DFT results

MoZnInF6 [P312], neutral Zn self-interstitial, supercell size: 27 atoms by RS-DDH → calculated widest gap near the Fermi level 3.943 eV, calculated gap between filled and empty levels 3.943 eV, net spin moment of the cell 9 μB, largest spin moment on one atom 1.991 μB
Zr5Ga3O [P63/mcm], Pb-on-Zr substitution (17-fold site), 1 out of 20 by DFT (PBEsol) → density of states within about 0.4 eV of the Fermi level 0.619 states/eV per atom
ScMnPt2 [I4/mmm], (100) surface, 6.1 Å film by hybrid DFT (HSE06) → work function 4.03 eV
HfTeHI [R3m], atomically thin sheet, 1 monolayer by rVV10 → cleavage energy 0.42 J/m²
CdSbO2F [P21/m], atomically thin sheet, 2 monolayers by r²SCAN+D4 → calculated smallest direct gap 2.551 eV
ScTeI [P3m1], atomically thin sheet, 4 monolayers by rVV10 → cleavage energy 0.40 J/m²
Ti3Ge(110) surface [Cmcm], 10.0 Å thick film by DFT (r2SCAN) → work function 3.53 eV
La3Ga3Al [P-1], neutral La vacancy defect (next to 7 Ga and 4 La), supercell size: 28 atoms by r²SCAN+SOC → density of states within about 0.4 eV of the Fermi level 0.662 states/eV per atom
CdSnGe2O6(001) surface [C2/c], 5.3 Å thick film by HISS → electron affinity 3.23 eV
ordered Cd0.5Zn0.5O [R3m] by CAM-B3LYP → calculated widest gap near the Fermi level 4.206 eV, calculated gap between filled and empty levels 4.206 eV
Ag4Cu [P4/mmm] by DFT (r2SCAN) → lattice constant a 2.890 Å, lattice constant c 19.31 Å, density 10.20 g/cm³, mean distance to the nearest neighbour 2.782 Å, shortest distance between two atoms 2.672 Å
PtAuAg2(11-20) surface [R-3m], 8.4 Å thick film by TM (remark: doubtful: it includes the strain energy of another functional's geometry) → surface energy 1.72 J/m²
Ta2WMn(100) surface [Pmma], 8.9 Å thick film by DFT (PBEsol) → surface energy 3.09 J/m²
Ga2S2Te(010) surface [Cc], 13.9 Å thick film by r²SCAN+D4 → ionization energy 5.65 eV
Fe2Pd7(010) surface [Fmmm], 11.3 Å thick film by DFT (r2SCAN) → density of states within about 0.2 eV of the Fermi level 0.588 states/eV per atom, spin polarisation near the Fermi level -45.72 %, largest spin moment on one atom 3.583 μB
Zr3TiMoC4 [Cm] by DFT (PBEsol) → formation energy -0.71 eV per atom
alpha-quartz GeO2 [P3121], vanadium-on-Ge substitution, 1 out of 9 by SCAN (remark: doubtful: it includes the strain energy of another functional's geometry) → substitution energy -1.98 eV
Nb3C2 [P4/mbm] by DFT (PBEsol) → formation energy -0.27 eV per atom
Zn2Ge3O8(100) surface [C2/m], 9.6 Å thick film by HISS → calculated band gap 5.60 eV
KNaRu2O6(001) surface [C2/c], 3.4 Å thick film by DFT (PBEsol) (remark: not the ground state) → largest spin moment on one atom 0.000 μB
naquite (FeSi), vanadium-on-Fe substitution, 1 out of 16 by PBEsol+DMFT → largest lasting moment of a d shell in the paramagnet 0.366 μB, largest instantaneous moment of a d shell 1.835 μB
Ti5C4N [R-3m] by DFT (r2SCAN) → lattice constant a 3.049 Å, lattice constant c 37.27 Å
Fe2Ga2S5 [P63/mmc], atomically thin sheet, 1 monolayer by r²SCAN+rVV10 (remark: not the ground state) → spin polarisation near the Fermi level -99.96 %, largest spin moment on one atom 3.576 μB
HfSeHI [R3m] by evGW0@r²SCAN → calculated band gap 3.01 eV